{"formula": "Bi3Sn4", "sg": "I-43d, No. 220", "xc": "r2SCAN+rVV10", "bulk modulus B [GPa]": 52}